DFT results

| crystal | space group | system | method | remark | result |
|---|---|---|---|---|---|
| In2Te2Se | Cc | - | r2SCAN and r2SCAN+rVV10 | - | static relative permittivity 12.4 |
| 4H-SnSe2 | P63mc | electrons | r2SCAN + spin-orbit coupling | The undoped crystal's own electrons and holes change the coefficient by 10 μV/K or more up to 10¹⁸ per cm³ at 600 K and up to 10¹⁹ at 900 K, and the second set's often at heavier doping and lower temperature too. Those values hang on the gap, and on giving electrons and holes the same relaxation time. r2SCAN usually makes a gap too narrow. HSE06 gives these bands a gap of 1.03 eV | thermopower S with 1e+18 carriers/cm³ at 300 K -451 uV/K; thermopower S with 1e+19 carriers/cm³ at 300 K -257 uV/K; thermopower S with 1e+20 carriers/cm³ at 300 K -96 uV/K; thermopower S with 1e+21 carriers/cm³ at 300 K -27 uV/K |
| CuRh(SO4)2 | C2/m | - | r2SCAN meta-GGA | - | net magnetization 0.00 μB/atom |
| Ni3P-type Ta3Ge | - | evaluated at temperature T = 600 K | r2SCAN meta-GGA | - | 3rd-order/2nd-order force ratio in percent for thermal displacements with classical statistics 17; percentage contribution of four-phonon processes to the scattering of heat-carrying phonons 7; tunnelling contribution as a percentage of thermal conductivity 7 |
| La4Bi2O9 | P1 | - | r2SCAN meta-GGA | - | closest Bi–O contact distance 2.09 Å; closest La–O contact distance 2.28 Å |
| CsAlSiO4 | Pna2_1 | holes | r2SCAN + spin-orbit coupling | - | peak relaxation-time-normalized power factor at 300 K 20 ×10¹⁰ W/(m K² s); peak relaxation-time-normalized power factor at 600 K 25 ×10¹⁰ W/(m K² s); peak relaxation-time-normalized power factor at 900 K 26 ×10¹⁰ W/(m K² s) |
| SrSnS2 | P2_1/c | electrons | HSE06 + spin-orbit coupling | - | thermopower S with 1e+18 carriers/cm³ at 600 K -576 uV/K; thermopower S with 1e+19 carriers/cm³ at 600 K -379 uV/K; thermopower S with 1e+20 carriers/cm³ at 600 K -193 uV/K; thermopower S with 1e+21 carriers/cm³ at 600 K -60 uV/K |
| TiTa5Ir2 | P-4m2 | - | PBEsol + spin-orbit coupling | - | Drude plasma frequency 3.7 eV; rms Fermi velocity 0.40 ×10⁶ m/s; Allen–Dynes logarithmically averaged phonon energy 17 meV; λ-weighted rms phonon frequency √⟨ω²⟩ 20 meV; λ⟨ω²⟩ 130 meV²; phonon energy at which the cumulative electron-phonon coupling λ(ω) reaches half its total 16 meV |
| LiNbO2 | R3m | evaluated at temperature T = 300 K | r2SCAN meta-GGA | - | phononic part of the thermal conductivity for heat flow along the crystallographic a axis 28 W m-1 K-1; κL along b 28 W m-1 K-1; phonon thermal conductivity parallel to c 7.3 W m-1 K-1 |
| Mg2FeSbO6 | R3 | at 300 K | r2SCAN+U | - | phonon thermal conductivity (κph) 12 W m-1 K-1; lattice thermal conductivity without isotope scattering 12 W m-1 K-1; phonon thermal conductivity κph in grains of size 100 nm 6.8 W m-1 K-1; lattice heat diffusivity 4.2 mm²/s; volumetric heat capacity at constant volume 2.90 MJ/(m³ K); heat-capacity-weighted mean anharmonic linewidth relative to frequency (%) 1.2 |
| MnRh2Se4 | Fd-3m | - | r2SCAN meta-GGA | - | manganese phonon band centre 166 cm^-1; rhodium phonon band centre 189 cm^-1; selenium phonon band centre 174 cm^-1 |
| HfZrSi2O8 | I-4m2 | - | HSE06 hybrid DFT | - | ε∞ 3.62; RI 1.90; Δn 0.054; reflectance in the transparent region below the gap 0.097; electronic polarisability 14.5 Å³ per formula unit |
| BiZrTaO6 | P-31c | - | r2SCAN meta-GGA | - | effective longitudinal optical phonon frequency 65 meV |
| BaMg2O3 | Immm | - | r2SCAN meta-GGA | - | rms atomic displacement of barium per Cartesian direction at 298 K 0.083 Å; rms atomic displacement of magnesium per Cartesian direction at 298 K 0.070 Å; rms atomic displacement of oxygen per Cartesian direction at 298 K 0.080 Å |
| Sr3SiO | Imma | holes | HSE06 + spin-orbit coupling | - | thermopower S with 1e+18 carriers/cm³ at 900 K 224 uV/K; thermopower S with 1e+19 carriers/cm³ at 900 K 370 uV/K; thermopower S with 1e+20 carriers/cm³ at 900 K 201 uV/K; thermopower S with 1e+21 carriers/cm³ at 900 K 74 uV/K |
| SbO(AsO4) | C2/c | holes | r2SCAN + spin-orbit coupling | - | thermopower S with 1e+18 carriers/cm³ at 600 K 799 uV/K; thermopower S with 1e+19 carriers/cm³ at 600 K 601 uV/K; thermopower S with 1e+20 carriers/cm³ at 600 K 402 uV/K; thermopower S with 1e+21 carriers/cm³ at 600 K 204 uV/K |
| CrO3 | Ama2 | electrons | r2SCAN + spin-orbit coupling | The electrons are so heavy that they may hop rather than move in bands, which the calculation assumes | thermopower S with 1e+18 carriers/cm³ at 900 K -876 uV/K; thermopower S with 1e+19 carriers/cm³ at 900 K -677 uV/K; thermopower S with 1e+20 carriers/cm³ at 900 K -479 uV/K; thermopower S with 1e+21 carriers/cm³ at 900 K -279 uV/K |
| Na2S·5H2O | Cmcm | holes | r2SCAN + spin-orbit coupling | The holes are so heavy that they may hop rather than move in bands, which the calculation assumes | thermopower S with 1e+18 carriers/cm³ at 600 K 824 uV/K; thermopower S with 1e+19 carriers/cm³ at 600 K 626 uV/K; thermopower S with 1e+20 carriers/cm³ at 600 K 427 uV/K; thermopower S with 1e+21 carriers/cm³ at 600 K 228 uV/K |
| Y2NiRhO6 | P21/c | at 300 K | r2SCAN+U | - | phonon thermal conductivity (κph) 5.6 W m-1 K-1; lattice thermal conductivity without isotope scattering 5.6 W m-1 K-1; phonon thermal conductivity κph in grains of size 100 nm 3.8 W m-1 K-1; lattice heat diffusivity 1.9 mm²/s; volumetric heat capacity at constant volume 2.92 MJ/(m³ K); heat-capacity-weighted mean anharmonic linewidth relative to frequency (%) 1.9 |
| NaDySe2 | R-3m | - | r2SCAN+rVV10 | - | 298 K rms displacement ⟨u_c²⟩^(1/2) of sodium atoms 0.125 Å; rms displacement of Na perpendicular to c at 298 K 0.138 Å; 298 K rms displacement ⟨u_c²⟩^(1/2) of dysprosium atoms 0.103 Å; rms displacement of Dy perpendicular to c at 298 K 0.084 Å; 298 K rms displacement ⟨u_c²⟩^(1/2) of selenium atoms 0.095 Å; rms displacement of Se perpendicular to c at 298 K 0.090 Å |
| CaFe3O(PO4)3 | P2_1/m | evaluated at temperature T = 600 K | r2SCAN+U | - | phononic part of the thermal conductivity for heat flow along the crystallographic a axis 1.3 W m-1 K-1; κL along b 2.4 W m-1 K-1; phonon thermal conductivity parallel to c 1.3 W m-1 K-1 |
| beta-PtO2 | - | holes | r2SCAN + spin-orbit coupling | The undoped crystal's own electrons and holes change the coefficient by 10 μV/K or more up to 10¹⁸ per cm³ at 600 K and up to 10²⁰ at 900 K, and the second set's often at heavier doping and lower temperature too. Those values, of which some even have their sign reversed, hang on the gap, and on giving electrons and holes the same relaxation time. r2SCAN usually makes a gap too narrow. HSE06 gives these bands a gap of 2.04 eV | peak relaxation-time-normalized power factor at 300 K 38 ×10¹⁰ W/(m K² s); peak relaxation-time-normalized power factor at 600 K 65 ×10¹⁰ W/(m K² s); peak relaxation-time-normalized power factor at 900 K 73 ×10¹⁰ W/(m K² s) |
| Cu2CdSiSe2S2 | C2 | - | r2SCAN meta-GGA | - | closest Si–S contact distance 2.16 Å; closest Cu–S contact distance 2.28 Å; closest Si–Se contact distance 2.29 Å; closest Cd–S contact distance 2.56 Å |
| olivine-type Mg2SiS4 | Pnma | - | r2SCAN meta-GGA | - | rms atomic displacement of magnesium per Cartesian direction at 298 K 0.105 Å; rms atomic displacement of silicon per Cartesian direction at 298 K 0.083 Å; rms atomic displacement of sulfur per Cartesian direction at 298 K 0.091 Å |